Computed values

tetragonal ordered Sr0.5Ca0.5PbO3 (P4/mmm) / DFT (LDA) / ΔHf: -1.88 eV per atom
GeSi9 (I-4m2) / PW91 / ΔHf: 0.01 eV per atom
W3TaSi5 (Cm) / TPSS (remark: doubtful: it includes the strain energy of another functional's geometry) / ΔHf: -0.30 eV per atom
AuSbF2Br2 (P4mm) / PBE+D3 (remark: doubtful: it includes the strain energy of another functional's geometry) / ΔHf: -1.11 eV per atom
rhombohedral InGaSe3 (R3c) / LAK (remark: doubtful: it includes the strain energy of another functional's geometry) / ΔHf: -0.52 eV per atom
cubic NiAuCuAl (F-43m) / PW91 / ΔHf: -0.21 eV per atom
tetragonal ordered Hf0.5Zr0.5O2 (I41/a) / MACE-MPA-0+D3(BJ) (machine-learned potential) / ΔHf: -3.66 eV per atom
monoclinic Ta3VO10 (Pm) / DFT-PBE / ΔHf: -2.70 eV per atom
monoclinic NbMo3N4 (P2/m) / DFT (LDA) (remark: doubtful: it includes the strain energy of another functional's geometry) / ΔHf: -0.98 eV per atom
HgCdSeTe (R3m) / DFT-PBE / ΔHf: -0.19 eV per atom
orthorhombic ordered Nb0.25Ta0.75Si (Pmmm) / DFT-r2SCAN / ΔHf: -0.26 eV per atom
rhombohedral Mg5ZnSe6 (R3) / DFT (LDA) (remark: doubtful: it includes the strain energy of another functional's geometry) / ΔHf: -1.07 eV per atom
VNbCP (P-6m2) / DFT-PBEsol / ΔHf: -0.82 eV per atom
Na12Hg2CuAgO8 (Amm2) / DFT-PBEsol (remark: doubtful: it includes the strain energy of another functional's geometry) / ΔHf: -1.02 eV per atom
trigonal Mn2AsBr (P3m1) / PET-OMat-S (machine-learned potential) (remark: doubtful: it includes the strain energy of another functional's geometry) / ΔHf: -0.02 eV per atom
rhombohedral ordered Sb2Se0.5Te2.5 (R-3m) / PBE+D3(BJ) / ΔHf: -0.16 eV per atom
monoclinic GaNbTe4 (P2/m) / MACE-MPA-0 (machine-learned potential) (remark: doubtful: it includes the strain energy of another functional's geometry) / ΔHf: -0.23 eV per atom
monoclinic PdCo2Ni (P21/m) / DFT-PBE (remark: doubtful: it includes the strain energy of another functional's geometry) / ΔHf: 0.06 eV per atom
orthorhombic MoSi2C3 (Imm2) / SevenNet-l3i5 (machine-learned potential) / ΔHf: 0.16 eV per atom
trigonal MgSnN2 (P3m1) / DFT-PBEsol / ΔHf: -0.33 eV per atom
orthorhombic NaAgH2S2 (Pccm) / DFT-PBE / ΔHf: -0.38 eV per atom
orthorhombic PbHgSSe (Pmm2) / DFT-PBEsol / ΔHf: -0.22 eV per atom
tetragonal InScSe2 (I4/mcm) / PET-OMAD-S (machine-learned potential) / ΔHf: -1.00 eV per atom
trigonal SbGa5As6 (P31m) / DFT-PBEsol / ΔHf: -0.14 eV per atom
hexagonal V4ZnC3 (P63/mmc) / TPSS (remark: doubtful: it includes the strain energy of another functional's geometry) / ΔHf: -0.52 eV per atom
tetragonal ordered SrZr0.5Ti0.5O3 (P4mm) / WC (remark: doubtful: it includes the strain energy of another functional's geometry) / ΔHf: -3.27 eV per atom
Ir2NiCoAl8 (C222) / DFT-PBEsol / ΔHf: -0.52 eV per atom
rhombohedral ScGaAl2S6 (R3) / DFT-PBE / ΔHf: -1.10 eV per atom
rhombohedral RbZn2BO3H2 (R32) / DFT-PBE / ΔHf: -1.32 eV per atom
monoclinic Ta2VCN2 (Pm) / DFT (LDA) (remark: doubtful: it includes the strain energy of another functional's geometry) / ΔHf: -1.00 eV per atom
tetragonal PbSc2SnO6 (P4/mmm) / DFT-PBEsol / ΔHf: -1.97 eV per atom
BaO (P4/nmm) / DFT-PBE / ΔHf: -2.45 eV per atom [measured: BaO (Fm-3m): formation enthalpy = -553.5 kJ/mol]